DFT results

- CsTaN2 [I-42d]: r2SCAN+rVV10 with independent particles and HSE06's gap, at long wavelengths long-wave birefringence by independent particles 0.008, long-wave refractive index by independent particles 2.32
- K2SnI4 [C2/m]: r2SCAN+rVV10 with independent particles and HSE06's gap, at long wavelengths long-wave birefringence by independent particles 0.072, long-wave refractive index by independent particles 1.99
- Ba3Si2O4Te3 [R3m]: r2SCAN with independent particles and HSE06's gap, at long wavelengths long-wave birefringence by independent particles 0.095, long-wave refractive index by independent particles 2.16
- CsK2Cu3As2 [R-3m]: r2SCAN+rVV10 with independent particles and HSE06's gap, at long wavelengths long-wave birefringence by independent particles 0.127, long-wave refractive index by independent particles 2.63
- cubic double perovskite strontium aluminum niobate: r2SCAN with independent particles and HSE06's gap, at long wavelengths long-wave birefringence by independent particles 0.000, long-wave refractive index by independent particles 2.04
- chlorine monofluoride [P21/c]: r2SCAN+rVV10 with independent particles and HSE06's gap, at long wavelengths long-wave birefringence by independent particles 0.574, long-wave refractive index by independent particles 1.84
- ordered LiMg0.5Zn0.5N [R3m]: r2SCAN+rVV10 with independent particles and HSE06's gap, at long wavelengths long-wave birefringence by independent particles 0.004, long-wave refractive index by independent particles 2.20
- orthorhombic tin selenide [Pnma]: r2SCAN with independent particles and G0W0's gap, at long wavelengths long-wave birefringence by independent particles 0.484, long-wave refractive index by independent particles 4.20 [observed: refractive index = 3.8 (at 589 nm)]
- ZnP2S3 [P-1]: r2SCAN+rVV10 with independent particles and HSE06's gap, at long wavelengths long-wave birefringence by independent particles 0.469, long-wave refractive index by independent particles 2.55
- Hg3Zn2(PO4)2 [P21/c]: r2SCAN+rVV10 with independent particles and HSE06's gap, at long wavelengths long-wave birefringence by independent particles 0.525, long-wave refractive index by independent particles 2.08
- Ca2PI [R-3m]: r2SCAN+rVV10 with independent particles and HSE06's gap, at long wavelengths long-wave birefringence by independent particles 0.006, long-wave refractive index by independent particles 2.35
- SrTiCl6 [P1]: r2SCAN+rVV10 with independent particles and HSE06's gap, at long wavelengths long-wave birefringence by independent particles 0.058, long-wave refractive index by independent particles 1.95
- Sr8Al12O21Te2 [Cm]: r2SCAN with independent particles and HSE06's gap, at long wavelengths long-wave birefringence by independent particles 0.033, long-wave refractive index by independent particles 1.81
- bismuth sulfochloride [Pnma]: r2SCAN+rVV10 with independent particles and r2SCAN+rVV10's gap, at long wavelengths long-wave birefringence by independent particles 0.105, long-wave refractive index by independent particles 2.75
- pyrite-type cadmium peroxide: r2SCAN with independent particles and HSE06's gap, at long wavelengths long-wave birefringence by independent particles 0.000, long-wave refractive index by independent particles 1.90
- double perovskite LiSr2ReO6 [Fm-3m]: r2SCAN with independent particles and HSE06's gap, at long wavelengths long-wave birefringence by independent particles 0.000, long-wave refractive index by independent particles 2.23